Calculated properties

PBEsol on HSE06 geometries run on bixbyite In2O3, Mo_In–Ga_In, charge +1, spin 1, on the In site with 6 O at a mean 2.18 Å and the In site with 6 O at a mean 2.19 Å, about C1 symmetry, nucleus: In with 6 O at 2.12 to 2.25 Å, 3.32 Å from the atom with the most spin (remark: not a gapped ground state in this method) finished: NQCC of ¹¹⁵In = 130 MHz, site spin magnetisation (Voronoi-cell integration) = 0.015 electrons